| formula | case | method | remark | zero-point correction to the reaction energy (from the separated reactants to the product) [eV] |
|---|---|---|---|---|
| adsorbate-free RuO2(110) | etch step HCl(g) → Cl (on 1 Ru) + H (on 1 O) (HCl splitting its H-Cl bond, starting over Ru and O), lateral cell area of 1.18 nm² | r²SCAN+rVV10 | r2SCAN+rVV10's magnetism here may be an artefact | 0.17 |